{"compound": "Ir2 Ti1 Y2", "space_group": "C2/c", "method": "DFT (r2SCAN)", "Fermi-level DOS projected onto Y 4d orbitals (per eV per Y atom)": 0.78, "Fermi-level DOS projected onto Ti 3d orbitals (per eV per Ti atom)": 1.59, "Fermi-level DOS projected onto Ir 5d orbitals (per eV per Ir atom)": 0.25}
{"compound": "Mn1 P1 V1", "space_group": "Pnma", "method": "DFT (r2SCAN)", "Fermi-level DOS projected onto V 3d orbitals (per eV per V atom)": 1.01, "Fermi-level DOS projected onto Mn 3d orbitals (per eV per Mn atom)": 0.63, "Fermi-level DOS projected onto P 3p orbitals (per eV per P atom)": 0.069}